According to DD-RSH-CAM, Pd on Al's site in Ga3AlP4 (P-43m) (an ordered alloy) (remark: less sure for a partly filled d or f shell) has a (0/+) thermodynamic transition level above the valence band edge of 0.49 eV, a (0/+) thermodynamic transition level below the conduction band edge of 1.89 eV, a (-/0) thermodynamic transition level above the valence band edge of 0.92 eV, a (-/0) thermodynamic transition level below the conduction band edge of 1.46 eV, a (2-/-) thermodynamic transition level above the valence band edge of 1.72 eV and a (2-/-) thermodynamic transition level below the conduction band edge of 0.66 eV.
At the r²SCAN with semicore states level, a Zn atom (bonded to 4 O at 1.90 to 2.02 Å) in amorphous In-Ga-Zn oxide (In:Ga:Zn = 1:3:6) (defect-free, quenched sample 7) (remark: such values missed their lab check; a learned potential made the glass) shows a QCC C_Q for Zn-67 of -15.4 MHz.
At the r²SCAN+rVV10 level, monoclinic (P21/c) ZrO2 with Nd on 6.25% of the cation sites and compensating vacancies on 1.56% of the O sites (clamped to the polar phase's (001) plane at +2% biaxial strain, in its own lowest orientation, one quasi-random Zr30Nd2O63 cell) (remark: not checked against measurements) shows a ΔE relative to the polar Pca2_1 film of -39.7 meV per formula unit.
According to HISS, P on O's site in beta-Ga2O3 (C2/m) (on the O site with 3 Ga neighbours at a mean 1.91 Å, net spin 1 μB at charge 0 and 0 μB at charge -1) (remark: one charge is never the lowest (negative U)) has an offset ΔQ of the potential energy curve minima for charge states 0 and -1 of 3.25 amu^½ Å and a maximum displacement of any atom between the q = 0 and q = -1 geometries of 0.28 Å.
According to ωB97X-D3(BJ), the vapor-phase conversion of Al(C2H5)3 and CF3 into Al(C2H4)(C2H5)2 and CHF3 by an abstraction mechanism has a Hirshfeld partial charge on the Al atom of the first product of 0.48 e, a C-H bond length in the second product (bond formed by the reaction) of 1.10 Å, a Mayer bond index for the C-H bond formed in the second product of 0.99 and a net charge on C in the second product from Hirshfeld population analysis of 0.21 e.
According to ωB97X-D3(BJ), the gas-phase abstraction Pt(MeCp)(CH3)3 + O → Pt(cyclo[C(CH2)CHCHCHCH])(CH3)3 + OH has a Hirshfeld partial charge on the Pt atom of the first product of 0.49 e, an O-H bond length in the second product (bond formed by the reaction) of 0.98 Å, a Mayer bond index for the O-H bond formed in the second product of 0.99 and a net charge on O in the second product from Hirshfeld population analysis of -0.17 e.
According to r2SCAN meta-GGA, a Zn atom (bonded to 3 O and 1 H; to 4 O without the defect; 1.80 Å from the defect) at an O vacancy holding one H (charge -1; as H on metal; the missing O was bonded to 2 In and 2 Zn; nearest metals Zn at 1.8 Å, Zn at 1.9 Å, In at 2.4 Å, In at 3.1 Å and Zn at 3.5 Å) in amorphous In-Ga-Zn-O (In:Ga:Zn = 2:1:3) (remark: not checked against measurements; a learned potential made the glass; the structure isn't a minimum in HSE06; it may ionize in a larger cell; metals trap two of the electrons, and in HSE06 such forms are almost never as stable as charge +1; without the cell's charged background, about 0.2 eV higher per unit of positive charge; with the core hole its sign may differ) has an initial-state chemical shift of the Zn 1s binding energy from its mean in the defect-free film of 0.64 eV and an initial-state zinc 1s core-electron binding energy minus that of the same atom without the defect of 0.77 eV.
According to BEEF-vdW on rescaled rev-vdW-DF2 geometries, Cl at a subsurface interstitial site of W(100) (1.2 Cl atoms/nm², most stable site 2.15 to 4.3 Å deep) (remark: the same calculation in rev-vdW-DF2 missed its lab check on pure metals) has a formation energy of absorbed chlorine from HCl(g) with ½ H2(g) as byproduct (negative means exothermic) of 8.64 eV and an E_rel with respect to Cl_ads of 10.89 eV.
At the HISS level, a defect pair of a Zr substitutional on Si and the O self-interstitial (Zr(Si)–O(i)) in α-quartz SiO2 (P3_221, No. 154) (net spin 1 μB at charge -1 and 0 μB at charge -2, in a metastable form at charge -2) (remark: such values missed their lab check) shows a Franck–Condon relaxation energy in charge state -1 after a vertical transition from charge state -2 of 2.39 eV and a Franck–Condon relaxation energy in charge state -2 after a vertical transition from charge state -1 of 2.50 eV.
At the r²SCAN molecular dynamics level, the recoil ejection of Ge from the surface of hydrogen-terminated germanium (100) in the 2×1 reconstruction (one H at each end of every dimer) (kick along the outward normal to the Ge atom, which has 4 Ge-Ge bonds to the surface and lies 2.72 Å below the highest atom, 1.28 nm² cell at 0 K, one trajectory after a recoil of 10.96 eV) shows a force pulling the Ge atom back toward the surface at 268.82 fs of 0.25 eV/Å.
At the r2SCAN meta-GGA level, an As dangling bond (backed by two Ga and one In) with added OH near the interface of Al2O3 on In0.5Ga0.5As(110) (1.0 Å into the In0.5Ga0.5As from interface 2, the lower (110) face of In0.5Ga0.5As against Al2O3) (remark: one site in one model; shallow levels aren't counted; a lower structure may be missing; the passivant also bonds to other atoms) shows a stable charge state across the In0.5Ga0.5As band gap of 0.00 e.
According to rev-vdW-DF2, solid Cr(tmeda)(BH4)2 (molecular crystal, space group C2/c, 2 formula units per primitive cell) has a ⟨Cr–N⟩ of 2.142 Å, a ⟨Cr–B⟩ of 2.384 Å, a nearest B–H distance between neighboring molecules of 2.69 Å, a shortest intermolecular hydrogen–hydrogen contact distance of 2.11 Å, a nearest C–H distance between neighboring molecules of 2.95 Å and a nearest Cr–B distance between neighboring molecules of 4.28 Å.
At the HSE06 ΔSCF on r²SCAN+rVV10 geometries level, an I atom (bonded to Ti, and to Hf of the surface; one of 3 alike) of intact adsorbed TiI4 on HfO2(-111) (monoclinic, hydroxylated, 2.3 terminal OH nm⁻² + 2.3 bridging OH nm⁻²) (coverage 0.76 per nm²) (remark: not checked against measurements; a bond of the surface opens) shows a core-level I 3d5/2 binding-energy shift (relative to I bonded to Ti in gaseous titanium tetraiodide) of -1.58 eV.
According to HISS, an O vacancy near the interface of amorphous La2O3 on amorphous HfO2 (5.4 Å into the amorphous HfO2 from interface 1, at a site bonded to 3 Hf) (remark: one site in one model; a metastable level in HSE06; the glass itself may hold the carrier; the carrier is trapped on other atoms nearby; the same calculation in HSE06 missed its lab check) has a (0/-1) charge transition level above the a-La2O3 VBM of 5.07 eV.
According to HSE06 ΔSCF on r²SCAN geometries, an O atom (neighbours Ga at 1.82 Å (which has 4 O), Ga at 1.83 Å (4 O), Zn at 2.02 Å (5 O)) in amorphous gallium zinc oxide with an atomic Ga:Zn ratio of 5:1 (defect-free, quenched sample 3) (remark: not checked against measurements; a learned potential made the glass) has an oxygen 1s core-level binding energy minus its mean value in the film without defects of 0.37 eV.
According to r²SCAN+rVV10//rev-vdW-DF2, the reaction Ru(cymene)(tmm)* → Ru(cyclo[C(CH(CH3)2)CHCHC(CH2)CHCH])(tmm)* + H* on Ru(0001) precovered with 1.9 tmm per nm² (1.59 nm² cell, cymene: p-cymene, tmm: trimethylenemethane) (remark: the same calculation in rev-vdW-DF2 missed its lab check on clean surfaces' barriers; the barrier may be too high, as the path starts above the reactants' lowest state) has an activation energy from the adsorbed reactant of 0.44 eV.
According to transition-state theory on r²SCAN+rVV10, the reaction GeH4(g) + H* → GeH3* + H2(g) (exchange with a surface group; the molecule's H atom bonds to the surface group's H atom, and the rest of the molecule stays on the surface) at a surface Ga atom on H-covered GaN(0001) (H on three top atoms in four, 1.05 nm² cell) (remark: not checked against measurements) has a log10 r (r in s⁻¹ per free site), from the gas phase at 1 Torr and 700 °C of 1.3, a log10 r (r in s⁻¹ per free site), from the gas phase at 1 Torr and 900 °C of 1.7, a log10 r (r in s⁻¹ per free site), from the gas phase at 1 Torr and 1100 °C of 2.0, a log10 of the rate constant in s⁻¹ from the adsorbed state at 700 °C of 7.0, a log10 of the rate constant in s⁻¹ from the adsorbed state at 900 °C of 7.8 and a log10 of the rate constant in s⁻¹ from the adsorbed state at 1100 °C of 8.4.
At the harmonic transition-state theory on optB88-vdW//rev-vdW-DF2 level, Al(CH3CH(CH2)CH3)I2(ads) → AlI2(ads) + CH3CH(CH2)CH3(ads) on D0₂₃ ZrAl3(110) (Al-terminated) (remark: the same calculation in rev-vdW-DF2 missed its lab check on barriers; no saddle, as the path falls straight to the products; a reactant or product has no intact minimum) shows a 300 °C reverse rate constant per site at unit coverages, log10(k/s⁻¹) of 10.9.
According to ωB97M-V//ωB97X-D3(BJ), the gas-phase dissociative ionization e⁻ + BMe2(dmp) → BMe(dmp) + CH3⁺ + 2 e⁻ (dmp: 3-dimethylaminopropyl) (remark: not checked against measurements) has a thermochemical onset at 0 K of 13.88 eV.
At the r²SCAN+rVV10//rev-vdW-DF2 level, the reaction Hf(N(CH3)2)(NH3)(Cp)* → Hf(N(CH3)2)(Cp)* + NH3* on Hf/N-terminated HfN(100) (remark: this method puts whole depositions too far uphill) shows a ΔE_rxn (species adsorbed separately) of -0.88 eV.
At the level of a mean-field microkinetic model on rev-vdW-DF2 (worse than guessing on published processes), thermal (plasma-free) ALD of Ir on Ir(111), Ir(CH2CHCH2)3 + CH3CH2OH chemistry (doses: 10 Pa for 2 s then 100 Pa for 10 s, with 5 s purges) (remark: this model missed its lab check; the precursor already loosens a ligand as it lands; the model has no sink for the precursor's carbon, so any that stays limits growth; by-products leave only because the model's crowding weakens their binding; unlimited, CVD-like growth from an endless supply of gas, with solid C favoured) shows a net growth per cycle (GPC) of Ir at 300 °C of 0.20 atoms/nm².
According to HSE06-D3(BJ)//r²SCAN+rVV10, the ligand transfer O* + BBr3 → O-BBr2* + Br*, which hands Br to a top Zr atom (originally bonded to 6 O) on bare monoclinic ZrO2(-111) (1.33 nm² cell) (remark: not checked against measurements; a higher saddle may lie on the way; the ligand ends on another atom; the saddle covers only a later part of the step; the saddle covers only part of the step) has a reverse activation energy of 0.21 eV.
At the TASK level, a germanium vacancy (V_Ge) near the interface of SiO2 with (001)-oriented Si0.5Ge0.5 biaxially strained to match silicon (6.2 Å into the Si0.5Ge0.5 from interface 2, at a site bonded to 2 Ge + 2 Si) (remark: one site in one model; one charge is only metastable; not converged with the cell's size; the same calculation in HSE06 missed its lab check) shows a (+1/0) charge transition level above the VBM of Si0.5Ge0.5 of -0.47 eV.
According to PW6B95-D3(BJ)//ωB97X-D3(BJ), an intermediate species in the vapor-phase ligand exchange of Pt(CH2CHCH2)2 with SiCl(CH3)3 producing Pt(CH2CHCH2)Cl and Si(CH2CHCH2)(CH3)3 (singlet, whose only reacting bonds are the old Pt-C and the new Pt-Cl) (remark: not checked against measurements) has an enthalpy minus the summed enthalpies of the isolated reactants, all at 298 K of 47.0 kJ/mol.
According to optB86b-vdW on r²SCAN geometries, vanadium diffusion by exchange with a vacancy in Ru2Al3 (I4/mmm, No. 139) (on Ru's site, paired with a vacancy of Ru) (remark: not checked against measurements) has an Eb(solute–vacancy), with Eb > 0 for attraction of 0.17 eV.
At the ωB97M-V/C-PCM//B3LYP-D4 level, the aqueous reaction H3PO4 + Y(OH)2(OYF2(H2O))(H2O) → YF2(OP(O)(OH)2)(H2O) + Y(OH)3(H2O) (undissociated molecules at 1 mol/L in pure water, no explicit solvent) (remark: checked against only a few measurements) shows a Gibbs free energy of reaction at 25 °C of -8.0 kJ/mol.
At the HSE06 hybrid DFT level, a C substitutional on Al (C(Al)) in AlN (net spin 0 μB at charge -1 and 1 μB at charge -2, in a metastable form at charge -1) (remark: it has rearranged away from the named sites; one charge is never the lowest (negative U); from an extrapolated curve; such values missed their lab check) shows a Franck–Condon relaxation energy in charge state -2 after a vertical transition from charge state -1 of 2.65 eV.
At the LAK on r²SCAN geometries level, a Ga atom (neighbours O at 1.88, 1.89, 1.90, 1.99 and 2.12 Å; nearest metal Ga at 2.88 Å; 6.07 Å from the defect) at an O vacancy holding one H (charge 0; as H on metal; the missing O was bonded to 2 Ga and 2 Zn; nearest metals Zn at 1.9 Å, Ga at 2.0 Å, Zn at 2.4 Å, Ga at 2.4 Å and Zn at 3.4 Å) in amorphous gallium zinc oxide with an atomic Ga:Zn ratio of 2:1 (remark: a learned potential made the glass; it may ionize in a larger cell; this form is never the stable one in HSE06) shows a local s spin magnetization inside the PAW sphere of 0.007 electrons, a p component of the local spin magnetization in the PAW sphere of 0.004 electrons and a d spin density integrated over the atom's PAW sphere of 0.001 electrons.
At the HSE06 hybrid DFT level, a single Cl-for-O substitution in an amorphous oxide with cation composition In:Ga:Zn = 2:1:1 (at an O site originally bonded to In at 2.02 Å, In at 2.06 Å, In at 2.12 Å) (remark: a learned potential made the glass; not checked against measurements; one site in one model) shows an energy of the oxygen vacancy filling reaction with half a molecule of Cl2 (defect charge 0 unfilled and +1 filled, Fermi level at the conduction band minimum, negative if favoured) of -0.77 eV.
At the r2SCAN meta-GGA level, a defect pair of an Al substitutional on Zn and a Cu substitutional on Zn (Al(Zn)–Cu(Zn)) in ZnO (charge 0, C1 symmetry, local vibrational mode: the 6th highest of 7, in a phonon gap) (remark: its lab check passed, but had no case like this; the structure may be metastable in r2SCAN) shows a vibrational frequency in the harmonic approximation of 313 cm^-1.
At the r²SCAN+rVV10 level, a bilayer of SnSSe (S-Sn-Se from the bottom) sliding from AbC AbC to AbC BcA stacking (sites lettered from the bottom, anions in capitals) (remark: not checked against measurements) shows an energy barrier for sliding out of AbC BcA stacking of 10.02 meV per unit cell and a maximum lateral shear stress between the layers, starting from AbC AbC stacking of 391 MPa.
At the RPBE on r²SCAN geometries level, Zn migration by the vacancy mechanism in HfB2 (P6/mmm) (on Hf's site, paired with a vacancy of Hf) (remark: not checked against measurements; an upper bound; activation energies built on it missed their lab check) shows an in-plane migration barrier, (001) plane of 4.71 eV, an upper bound on the migration barrier for three-dimensional diffusion of 8.50 eV and a maximum saddle-point energy of the dopant-moving jumps, with the lowest dopant–vacancy pair as zero of 0.05 eV.